Simulation summary

## Ta2NbPt3 (space group Pmma)
DFT-r2SCAN results
density: 17.82 g/cm³
energy above competing phases: 4 meV/atom
cohesive energy: 7.26 eV/atom
states at Fermi level: 0.47 per eV per atom